Crystal; System; Functional; Remark; Result
interstitial H near the interfaces of HfO2 over SiO2 on Si(110); 1.7 Å into the amorphous SiO2 from interface 4, the lower (110) face of Si against SiO2, bonded to 1 O at charge +1, bonded to 2 Hf at charge -1; HISS; "one site in one model; a metastable level in HSE06; the H stays a proton, with its electrons on the stack's own atoms; a charge may be bound only by the small cell; its depth differs with its charge; the same calculation in HSE06 missed its lab check"; thermodynamic charge-state transition energy (0/-1) from the top of the silicon valence band 0.50 eV
interstitial H near the interface of SiO2 on Si(111); 0.1 Å into the amorphous SiO2 from interface 2, bonded to 2 Si at charge +1, bonded to 1 Si at charge -1; TASK; "one site in one model; a metastable level in HSE06; the same calculation in HSE06 missed its lab check"; "thermodynamic charge-state transition energy (+1/0) from the top of the silicon valence band 0.70 eV; thermodynamic charge-state transition energy (0/-1) from the top of the silicon valence band 0.61 eV"
vacant N site with O introduced at the defect near the boundary between Si3N4 and (001)-oriented Si; 0.1 Å deep in Si, measured from interface 1; HISS; "one site in one model; the same calculation in HSE06 missed its lab check"; thermodynamic charge-state transition energy (+1/0) from the top of the silicon valence band 0.72 eV
a Si vacancy near the interface of Si4O5N2 on Si(001); 8.9 Å into the Si from interface 2, at a site bonded to 4 Si; r2SCAN; "one site in one model; a nearby site is lower; a lower state of another sort isn't counted; the defect moves or rebonds away from this site; the same calculation in HSE06 missed its lab check"; thermodynamic charge-state transition energy (-1/-2) from the top of the silicon valence band 0.76 eV